Simulation summary

Formula  Symmetry  Theory  Result
BaSr2HgHf2Zr2O12  No. 5  r2SCAN meta-GGA  density 7.49 g/cm³; energy above competing phases 38 meV/atom; cohesive energy 6.50 eV/atom
TiTa4Al3  I4/mcm  r2SCAN meta-GGA  density 10.54 g/cm³; cohesive energy 6.19 eV/atom; states at Fermi level 0.632 per eV per atom
CuZn2Ga  Fm-3m  r2SCAN meta-GGA  density 7.79 g/cm³; cohesive energy 2.30 eV/atom; states at Fermi level 0.327 per eV per atom
MgPtSn  No. 216  r2SCAN meta-GGA  density 8.99 g/cm³; energy above competing phases -35 meV/atom; cohesive energy 4.28 eV/atom; states at Fermi level 0.41 per eV per atom
WMoS4  No. 160  r²SCAN+rVV10  density 6.25 g/cm³; energy above competing phases 1 meV/atom; cohesive energy 5.40 eV/atom
α-titanium nitride iodide  No. 59  rev-vdW-DF2  density 5.01 g/cm³; energy above competing phases 30 meV/atom
NbVO5  No. 85  r²SCAN+U  density 4.03 g/cm³; energy above competing phases 7 meV/atom
MoRu3B4  P-6m2  r2SCAN meta-GGA  density 8.87 g/cm³; energy above competing phases 123 meV/atom; cohesive energy 6.44 eV/atom; states at Fermi level 0.32 per eV per atom